PBE0-D3(BJ) on r2SCAN+rVV10 geometries gives the reaction Si-H + H2O → Si-OH + H2 of one molecule with one Si-H bond in amorphous SiCN:H with a hydrogen content of 21 at.% (simulation cell Si$_{46}$N$_{32}$C$_{26}$H$_{28}$) (lowest value found among bonds of this type) (remark: the same calculation in r2SCAN+rVV10 missed its lab check on reaction energies; the glass is a bond-switching model; this glass's gap and easiest reactions may be those of defects) a ΔE$_r$ (free gas + empty glass → reacted glass + free gaseous byproduct, < 0 if favorable) of -1.21 eV.